indium gallium aluminum nitride In$_2$GaAlN$_4$ [R3m, #160] / SCAN (remark: doubtful: it includes the strain energy of another functional's geometry) / formation energy: -0.52 eV/atom
Ga$_5$Al$_3$Sb$_2$As$_6$ [Amm2, #38] / DFT-HSE06 / formation energy: -0.44 eV/atom